At the G0W0@ωB97X-D3(BJ)//ωB97X-D3(BJ) level, gaseous W(CO)3(N2) (name: tricarbonyl(dinitrogen)tungsten) (remark: not checked against measurements) shows a negative of the energy of occupied level 7 relative to vacuum, counted from the highest, degenerate levels grouped of 16.4 eV, a negative of the energy of occupied level 8 relative to vacuum, counted from the highest, degenerate levels grouped of 17.0 eV, a negative of the energy of occupied level 9 relative to vacuum, counted from the highest, degenerate levels grouped of 17.9 eV, a negative of the energy of occupied level 10 relative to vacuum, counted from the highest, degenerate levels grouped of 18.3 eV, a negative of the energy of occupied level 11 relative to vacuum, counted from the highest, degenerate levels grouped of 20.4 eV and a negative of the energy of occupied level 12 relative to vacuum, counted from the highest, degenerate levels grouped of 33.5 eV.
At the r²SCAN ΔSCF level, an O atom (neighbours In at 2.08 Å (which has 6 O), In at 2.12 Å (5 O), In at 2.14 Å (5 O)) in indium zinc oxide (amorphous, 2 In per 1 Zn) (defect-free, quenched sample 4) (remark: not checked against measurements; a learned potential made the glass) shows a ΔBE(O 1s) relative to the O mean in the defect-free film of -0.65 eV.
According to RPBE//r²SCAN+rVV10, the etch step *ZnF + HF(g) → *ZnF-F + H (on 1 O), where F is shared with Zn and Zn (HF splitting its H-F bond) on fluorinated wz-ZnO(0001), 5.6 bridging F/nm² (at a site with one Zn that starts bonded to O at 1.93, O at 1.93, O at 1.94 and F at 2.07 Å, 1.08 nm² cell) (remark: not checked against measurements; the polar slab has an unscreened field) has a reactant adsorption energy (negative if bound) of -0.59 eV and a reaction energy from separated reactants to product of 0.17 eV.
According to HSE06 hybrid DFT, interstitial H next to interstitial H in ZrSiO4 [I41/amd] (charge +1, spin 1/2, about C1 symmetry) (remark: this charge is never the stable one) has a sum of H atomic spin populations of 0.02 electrons, a sum of O atomic spin populations of 0.22 electrons, a sum of Si atomic spin populations of 0.02 electrons and a sum of Zr atomic spin populations of 0.74 electrons.
At the r2SCAN meta-GGA level, Li on Mg's site next to a vacancy of O in MgO [Fm-3m] (charge +1) (remark: such values missed their lab check) shows an O 1s binding-energy shift from the defect-free crystal in the initial-state approximation (average of 4 atoms 2.3 Å from the defect center) of 0.18 eV, an O 1s XPS binding energy shift from the pristine host (initial-state approximation, one atom 3.1 Å away from the defect center) of -0.03 eV and an O 1s binding-energy shift from the defect-free crystal in the initial-state approximation (average of 4 atoms 3.8 Å from the defect center) of 0.69 eV.
According to HSE06 (relaxed in HSE06) + transition-state theory with r²SCAN prefactors, amorphous indium gallium zinc oxide (In:Ga:Zn = 1:1:2 in atomic ratio) with interstitial oxygen (mean over sites) (remark: a learned potential made the glass; not checked against measurements; it may sooner change its charge at most sites; a lower hop is often missed) has a log10 of the lowest-barrier rate, s⁻¹, for relocating the O-O bond onto another O pair, charge state 0, T = 100 °C of -6.1, a log10 of the lowest-barrier rate, s⁻¹, for relocating the O-O bond onto another O pair, charge state 0, T = 250 °C of -0.6 and a log10 of the lowest-barrier rate, s⁻¹, for relocating the O-O bond onto another O pair, charge state 0, T = 400 °C of 2.5.
According to HSE06 ΔSCF, a Ge atom (bonded to 1 N at 1.92 Å and 3 Ge at 2.46 to 2.60 Å; bonded to the added N; 1.9 Å into the Ge from the interface) at a Ge dangling bond (backed by three Ge) with N in place of the Ge (charge 0; 1.2 Å into the Ge from the interface) in a stack of Al2O3/Ge(001) stack (remark: atoms' shifts narrowly missed their lab check; one small model of the interface) has a Ge 2p core-level shift relative to the mean binding energy inside defect-free Ge of 0.50 eV.
According to HSE06 hybrid DFT, an O vacancy with added N near the interface of amorphous SiO2 on amorphous InGaZnO4 (1.2 Å into the amorphous InGaZnO4 from interface 2) (remark: one site in one model; the defect moves or rebonds away from this site) has a spin-only total magnetic moment of the supercell, charge state +4 of 1 μ_B, a shortest interatomic distance from the N atom to a bonded neighbour, O, charge state +4 of 1.253 Å, an intrinsic atomic orbital (IAO) partial charge of N in charge state +4 of 0.11 e and a Hirshfeld spin moment of the N atom carrying the most spin, charge state +4 of 0.48 μ_B.
According to r²SCAN+rVV10, the reaction Al-O-H* + TiCl4 → Al-O-TiCl3* + HCl (next cycle's ligand exchange; following O-H* + AlMe3 → O-AlMe2* + CH4 and then O-AlMe2* + H2O → O-AlMe(OH)* + CH4 and then O-AlMe(OH)* + H2O → O-Al(OH)2* + CH4; the grafted Al is bonded to one O and one OH of the surface) on α-cristobalite SiO2(101) with 4.9 single silanols per nm² (1.63 nm² cell) (remark: the starting surface has a lower form) has a ZPE contribution to E_a (from the adsorbed state) of -0.15 eV, a vibrational zero-point contribution to the saddle-point energy relative to the reactants at infinite separation of -0.10 eV, a ZPE(adsorbed pre-reaction complex) − ZPE(separated reactants) of 0.05 eV and a ΔZPE (separated reactants → separated products) of -0.10 eV.
At the rev-vdW-DF2 level, SiHCl2* on Si-terminated NiSi2(111) precovered by CH2CHCH2* at 5.2 nm⁻² (1.15 nm² cell) (remark: the surface itself rearranges; the layer has a lower arrangement that the search missed; the search may have missed a lower arrangement of the layer) shows a total net Bader charge summed over the adsorbate atoms of -0.24 e, an adsorbate-induced work function change of 0.41 eV and a highest adsorbate normal-mode frequency (harmonic approximation) of 2207 cm-1.
At the r2SCAN meta-GGA level, an O atom (bonded to 1 In, 1 Ga and 2 Zn; 3.89 Å from the defect) at interstitial H (charge -1; as a hydroxyl; nearest metals Ga at 2.4 Å, Ga at 2.6 Å, Ga at 2.6 Å, Zn at 2.7 Å and Zn at 2.8 Å) in amorphous phase of In-Ga-Zn-O with 1:1:4 cation stoichiometry (remark: such values missed their lab check; a learned potential made the glass; it may ionize in a larger cell; metals trap two of the electrons, and in HSE06 such forms are almost never as stable as charge +1; includes a lasting rearrangement of the glass) shows a NQCC C_Q for ¹⁷O of -1.58 MHz and a η_Q of 0.82.
According to DD-PBE0, oxygen vacancy in amorphous In–Ti–O (In:Ti = 5:1) (remark: a learned potential made the glass; leaves out levels buried in the valence band; some of its traps are shallow in r2SCAN, and may ionise in a larger cell) has a site-to-site standard deviation of the filled Kohn-Sham defect level, q = 0 of 0.41 eV.
At the r²SCAN with HSE06 band edges level, Y on C's site in Si2CN4 [Aea2] (remark: this method missed its lab check on levels) shows a zero-phonon line for electron capture in charge state 0 of 3.03 eV, a relaxation energy E_rel (electron capture, initial charge 0) of 1.34 eV and a PL FWHM (300 K, electron capture, initial charge 0) of 0.73 eV.
At the PBEsol + harmonic transition-state theory on rescaled r²SCAN geometries and vibrations level, migration of the S interstitial in ZrSi2 [Cmcm] (at rest S takes a site of Si and pushes that atom out, in the fastest direction, along [100], under 1 bar each of H2S and H2, as if the solution stayed dilute and no compound formed) (remark: not checked against measurements; one saddle of the network is mostly a move of host atoms, with an assumed prefactor) shows a log10 permeability in atoms/(m·s) at 100 °C of -38.3, a log10 permeability in atoms/(m·s) at 400 °C of -12.4 and a log10 permeability in atoms/(m·s) at 800 °C of -0.3.
According to r2SCAN meta-GGA, Pt on Si's site next to Se on Si's site in diamond cubic Si [Fd-3m] (net spin 0 μB at charge +2 and 1 μB at charge +1) (remark: this method missed its lab check) has a (+2/+1) charge transition level above the VBM of 0.12 eV and a (+2/+1) charge transition level below the CBM of 0.65 eV.
At the LAK on r²SCAN geometries level, an H atom (of a hydroxyl; nearest O at 1.009 and 1.53 Å; its O has Zn at 2.17 Å (which has 4 O), In at 2.20 Å (5 O), In at 2.34 Å (3 O)) at interstitial H (charge -1; as a hydroxyl; nearest metals Zn at 2.2 Å, In at 2.4 Å, In at 2.5 Å, In at 2.7 Å and In at 3.1 Å) in indium zinc oxide (amorphous, 5 In per 1 Zn) (remark: such values missed their lab check, which had only other elements; a learned potential made the glass; the structure isn't a minimum in HSE06; it may ionize in a larger cell; metals trap two of the electrons, and in HSE06 such forms are almost never as stable as charge +1; includes a lasting rearrangement of the glass) shows a C_Q (e²qQ/h) of ²H of 0.166 MHz and a η_Q of 0.02.